TlHgScCl6 (space group P-31c) / r2SCAN+rVV10 / field gradient Vzz (Tl) -1.37 ×10²¹ V/m² / field gradient's asymmetry (Tl) 0.00 / field gradient Vzz (Sc) -0.39 ×10²¹ V/m² / field gradient's asymmetry (Sc) 0.00 / quadrupole coupling size (Sc) 2.08 MHz / highest NQR line (Sc) 0.446 MHz
Rb2MnPo2S6 (space group P6_3/mcm) / r2SCAN+rVV10 / quadrupole coupling size (S) 13.9 MHz / highest NQR line (S) 6.95 MHz